First-principles data

When the gas-phase reaction Rh(C5Me5)(CO)2 → Rh(CO)2 + C5Me5 is calculated with a collision-limit estimate on CCSD(T)//PBE0-D3(BJ) (remark: not checked against measurements), the log10 of an upper bound on the high-pressure rate constant in s⁻¹ (200 °C) is -22.9, the log10 of an upper bound on the high-pressure rate constant in s⁻¹ (300 °C) is -15.3 and the log10 of an upper bound on the high-pressure rate constant in s⁻¹ (400 °C) is -10.1.